At the HSE06 on r2SCAN geometries level, an H atom (of a hydroxyl; nearest O at 0.967 and 2.45 Å; its O has Ga at 2.15 Å (which has 5 O), In at 2.16 Å (5 O)) at interstitial H (charge +1; as a hydroxyl; nearest metals Ga at 2.6 Å, In at 2.6 Å, In at 2.6 Å, In at 3.0 Å and Zn at 3.2 Å) in amorphous In-Ga-Zn-O (In:Ga:Zn = 3:1:1) (remark: such values missed their lab check, which had only other elements; a learned potential made the glass) shows a quadrupole coupling C_Q of ²H of 0.302 MHz and a field-gradient asymmetry η of 0.03.

At the PBE0-D3(BJ)//ωB97X-D3(BJ) level, gas-phase dissociative attachment (e + Si(NCO)$_4$ → NCO⁻ + Si(NCO)$_3$) (remark: not checked against measurements) shows a thermochemical threshold energy at 0 K of 1.77 eV.

According to RPBE//rev-vdW-DF2, the reaction TaNI3* + H* → TaNI2* + HI* on N-terminated ε-TaN(10-11) (remark: this method puts whole depositions too far uphill) has a reaction energy (each species adsorbed separately) of 1.54 eV.

According to HSE06 ΔSCF on r2SCAN geometries, a hydroxyl's O at interstitial H (charge -1; with two electrons trapped on metals) in amorphous In-Ga-Zn-O (In:Ga:Zn = 2:2:1) (remark: a learned potential made the glass; without the cell's charged background, about 0.2 eV higher per unit of positive charge; some sites may ionize in a larger cell; some sites aren't minima in HSE06; some sites include a lasting rearrangement of the glass; most sites are probably less stable than at charge +1) has a core-level O 1s binding-energy shift (relative to its element's mean in the defect-free film, mean over the 6 sites where it's bonded to 3 In) of 0.82 eV, a core-level O 1s binding-energy shift (relative to its element's mean in the defect-free film, mean over the 4 sites where it's bonded to 1 In and 1 Ga) of 1.31 eV and a core-level O 1s binding-energy shift (relative to its element's mean in the defect-free film, mean over the 4 sites where it's bonded to 1 In, 1 Ga and 1 Zn) of 1.23 eV.

At the r2SCAN + dilute-defect thermodynamics level, V$_\text{Mo}$ in Mo$_5$Si$_3$ (I4/mcm, #140) (Wyckoff site with multiplicity 16 and point symmetry m..) (remark: this method missed its lab check on diffusion in compounds) shows an effective (Arrhenius) formation energy at 300 °C (stoichiometric crystal) of 1.87 eV, an effective (Arrhenius) formation energy at 300 °C (0.2 at.% excess Mo) of 2.30 eV and an effective (Arrhenius) formation energy at 300 °C (0.2 at.% excess Si) of 1.24 eV.

According to rev-vdW-DF2//r2SCAN+rVV10, the reaction N-H* + Ru(EtCp)(dmpd) → N-Ru(EtCp)* + Hdmpd (Ru(EtCp)(dmpd) = (2,4-dimethylpentadienyl)(ethylcyclopentadienyl)ruthenium) at a full inhibitor layer of acetylacetone (enol) (bound by Hacac + NH2* → C5H7O2* + NH3; 3.4 per nm²), less one molecule per cell, on amorphous Si$_3$N$_4$ with 4.3 NH$_2$ and 4.3 NH per 100 Å² of surface (in-plane cell area 1.16 nm²) (remark: not checked against measurements; its edge-sharing tetrahedra may be unusually reactive; one patch of a glass that a learned potential made; the separated products may be too high; the slab has a lower form) has a reaction energy (from the separated reactants to the separated products) of 1.81 eV.

According to r2SCAN+rVV10//rev-vdW-DF2, the reaction Ru(C2H5)Cp(CO)2* → Ru(C2H4)Cp(CO)2* + H* on Ru(0001) precovered with 10.1 O per nm² (slab cell with a surface area of 1.59 nm²) (remark: the same calculation in rev-vdW-DF2 missed its lab check on clean surfaces' barriers; any barrier to entering the layer is left out) has an energy of the transition state relative to the gas-phase reactant of -0.59 eV.

At the rev-vdW-DF2 level, a V-for-W substitution in 2% biaxially tensile-strained freestanding monolayer 2H-WS$_2$ (remark: a lower bound, as the guest's own compounds aren't counted; not checked against measurements) shows a formation energy when neutral (W-rich, with V from bcc V) of -0.05 eV and a formation energy when neutral (S-rich, with V from bcc V) of -2.50 eV.